DFT results

r2SCAN+rVV10 run on (101) surface of α-cristobalite SiO2 with 4.9 Q³ silanols/nm², band of the C-H stretch of CH bonded to two C and Zr (5 modes per cell) at the reacting site after the step O-SiMe3* + ZrCp(NMe2)3 → O-Zr(C5H5)(NMe2)2* + SiMe3(NMe2) (earlier: SiMe3(NMe2) binds at O-H and loses NMe2 as HNMe2), in-plane cell area of 1.6 nm² (remark: not checked against measurements; the product may have lower forms) finished: infrared intensity per cell for polarization perpendicular to the surface = 4.7 km/mol